Simulation summary

Calculations on heavily doped InGaZnO<sub>4</sub> (R3m) in which 1.4×10²¹ tellurium atoms per cm³ replace 11.1% of the gallium atoms (crystalline, separate Ga and Zn layers, periodic dopants (q = 0, site sym. m), undoped r2SCAN cell, w/o SOC) with TASK on r2SCAN geometries (remark: not checked against measurements; another form is close in energy, and other methods may prefer it) yield a mean energy of the majority-spin Te p level in the conduction band (above the valence band edge) of 5.06 eV, a bottom of the majority-spin Te p level in the conduction band (above the valence band edge) of 4.88 eV, a top of the majority-spin Te p level in the conduction band (above the valence band edge) of 5.36 eV, a filling of the majority-spin Te p level in the conduction band of 0.0 % and a share on Te of the majority-spin Te p level in the conduction band of 37 %.